Calculated properties

With DFT-PBEsol, we obtain for the (110) face of cubic silver astatide (AgAt) (F4̄3m) (11.7 Å film) (remark: doubtful: the cells may differ in a second way, such as a distortion that only some of them made, so their differences needn't come from the stated change) a CBM depth below vacuum of 4.7 eV. Calculations on the (101̄1) face of trigonal CrF₆Tl₂ (P3̄m1) (10.4 Å film) with r²SCAN+rVV10 yield a CBM depth below vacuum of 6.7 eV. With SCAN+rVV10, we obtain for the (101̄1) face of rhombohedral O₃OsTl (R3̄) (9.0 Å film) a CBM depth below vacuum of 3.6 eV. Calculations on the (010) face of monoclinic Ba₂Bi₂O₂Te₃ (C2/m) (8.7 Å film) with PBEsol+D3(BJ) yield a CBM depth below vacuum of 3.2 eV.